formula; symmetry; case; theory; remark; result
Li2LaInTe4; P2/m, #10; -; PET-MAD-S 1.6 (machine-learned potential); without LO-TO splitting; highest optical phonon frequency at Γ 237 cm⁻¹
Ga2NSb; Pmc21; +2.4% uniaxial strain along [100], other dimensions held; r2SCAN; -; "average nearest-neighbor distance ⟨dNN⟩ 2.177 Å; shortest Sb–neighbor distance in the first coordination shell 2.615 Å; longest Sb bond length in the first coordination shell 2.702 Å"
CrTaF6; Fm-3m; -; r2SCAN; -; max. atomic spin moment ms 3.886 μ_B
Ti2S; P6_3/mmc, #194; -; GFN1-xTB (tight binding); -; lowest optical-branch frequency at the BZ center (negative for an imaginary mode) 116.0 cm⁻¹
CsRbCdMg2O4; Cm, #8; -; r2SCAN; -; average distance from the Mg site to its 4 nearest neighbors 1.989 Å
AgBi3S6; P-1, #2; under uniaxial strain of +1.6% in the [010] direction, other dimensions fixed; optPBE-vdW; -; "strain-induced change in total energy 1.818 meV atom⁻¹; uniaxial stress (+ tensile, − compressive) 1.515 GPa"
ordered Sc0.8In0.2N; Immm, #71; -; SevenNet-0 (machine-learned potential); -; atomic volume 11.8 Å3/atom
ScAlB4; Pmmm; -; SCAN; -; D(E) averaged from about 0.4 eV below to about 0.4 eV above EF 0.201 states/eV per atom
AuMn2Zn; I-4m2, #119; -; PBEsol+DMFT; not the ground state; "largest screened d-shell local moment in the paramagnetic phase 3.613 μ_B; largest instantaneous d-electron local moment 3.727 μ_B"
ZrCu2; Cmcm, #63; -; LAK; doubtful: it includes the strain energy of another functional's geometry; ΔEf 0.02 eV per atom
V; Fm-3m; -; PBEsol; -; "D(E) averaged from about 0.2 eV below to about 0.2 eV above EF 1.699 states/eV per atom; mean carrier speed at the Fermi energy 3.512 10⁵ m/s; total energy with respect to the body-centered cubic phase 262.4 meV atom⁻¹"
CaRhSi; P4/nmm, #129; -; MACE-MPA-0 (machine-learned potential); -; atomic volume 19.9 Å3/atom
BeHgMg2Se4; R3m; -; r2SCAN+D4; doubtful; "mean clamped-ion dielectric constant 5.715; n_avg (long-wavelength limit, mean over directions) 2.391"
Ti2Hf3CN4; P-6m2, #187; -; HSE06; -; calculated band-gap energy 0.00 eV
K2Li2ZrTe4; C222, #21; -; r2SCAN; -; reciprocal of the direction-averaged inverse hole effective mass 0.671 m_0
La2Tl2SSe3; P3m1; -; HSE06; -; calculated band-gap energy 2.36 eV
ordered Sc0.75Al0.25N; C2/m, #12; -0.75% (001) biaxial strain; PET-MAD-S 1.6 (machine-learned potential); -; "strain-induced change in total energy 1.801 meV atom⁻¹; average in-plane stress (tensile positive) -3.704 GPa"
Y4AgCd; P4/mmm, #123; -; HSE06; -; D(E) averaged from about 0.2 eV below to about 0.2 eV above EF 1.186 states/eV per atom
MnCoZn4; P4/mmm, #123; under uniaxial strain of -3% in the [100] direction; LDA; -; net spin moment 0.43 μB per atom
Sr2HfSe4; Pbam; -; PBEsol; without LO-TO splitting; highest optical phonon frequency at Γ 210 cm⁻¹
SrMg5; P6/mmm; -; rev-vdW-DF2; -; atomic volume 28.3 Å3/atom
B2 NiMn; -; under uniaxial strain of +4.5% in the [001] direction; BLYP; without LO-TO splitting; highest optical phonon frequency at Γ 215 cm⁻¹
BaMg2Au2; I4/mmm; -; PET-MAD-S 1.6 (machine-learned potential); -; bulk modulus B0 49 GPa
ScAg4Al; F-43m, #216; -; PBEsol; without LO-TO splitting; highest optical phonon frequency at Γ 294 cm⁻¹
CdGaPSe; R3m, #160; -; HSE06; -; calculated band-gap energy 1.48 eV
La2FeNiO6; R-3, #148; -; rVV10; -; ΔEf -2.54 eV per atom
Cu2SnS3; Cc, #9; external pressure of 9 GPa; PET-MAD-S 1.6 (machine-learned potential); without LO-TO splitting; highest optical phonon frequency at Γ 401 cm⁻¹
ZrNbSiC; P6_3mc, #186; -; HSEsol+SOC; -; D(E) averaged from about 0.2 eV below to about 0.2 eV above EF 0.399 states/eV per atom
LaGa2Al2; Fmmm, #69; -; BEEF-vdW; -; atomic volume 20.7 Å3/atom
MgCd4S2Se3; R3m, #160; -; DD-r2SCANH; -; calculated band-gap energy 2.23 eV
Al3PSb2; I-4m2, #119; external pressure of 6 GPa; r2SCAN; -; relative change in volume ΔV/V0 -7.542 %
GeBiTe3; R-3; -; LDA; without LO-TO splitting; highest optical phonon frequency at Γ 285 cm⁻¹